DFT (r2SCAN) predicts that TlLiCa$_3$O$_4$ (space group Cm) (remark: without LO-TO splitting) has a highest-frequency Γ mode without LO–TO splitting of 547 cm-1. DFT-PBEsol predicts that Au3Zn (space group Pm-3m) (remark: without LO-TO splitting) has a highest-frequency Γ mode without LO–TO splitting of 153 cm-1. DFT-PBEsol predicts that D019 WCo$_3$ (space group P6$_3$/mmc) (ε$_{biax}$ = -3% in the (0001) plane) (remark: without LO-TO splitting) has a highest-frequency Γ mode without LO–TO splitting of 350 cm-1. DFT (r2SCAN) predicts that YSO (space group Cmce) (remark: without LO-TO splitting) has a highest-frequency Γ mode without LO–TO splitting of 572 cm-1. HSE06+D3 predicts that Li$_2$H$_6$PtO$_6$ (space group P$\bar{3}$) (remark: without LO-TO splitting) has a highest-frequency Γ mode without LO–TO splitting of 3674 cm-1. DFT (r2SCAN) gives Ni$_4$GaGe$_3$ (space group Im$\bar{3}$m) (remark: without LO-TO splitting) a highest-frequency Γ mode without LO–TO splitting of 220 cm-1. hybrid DFT (HSE06) predicts that LaRu$_2$GeP (space group I4mm) (ε$_{biax}$ = +1% in the (001) plane) (remark: without LO-TO splitting) has a highest-frequency Γ mode without LO–TO splitting of 351 cm-1. DFT-PBEsol gives VP$_2$ (space group C2/m) (remark: without LO-TO splitting) a highest-frequency Γ mode without LO–TO splitting of 462 cm-1.